Calculated properties

DD-PBE0 on HSE06 geometries predicts that Cd on Ga's site next to Mg on Ga's site in wurtzite GaN (P63mc) (charge 0, spin 1, about Cs symmetry, nucleus: Ga with 4 N at 1.92 to 1.94 Å, 1.92 Å from the atom with the most spin, mean of 2 alike) (remark: the isotropic part lacks core polarization) has an A_iso(⁶⁹Ga) of -48.4 MHz and a ⁶⁹Ga anisotropic hyperfine parameter b (A∥ = a + 2b) of -0.67 MHz.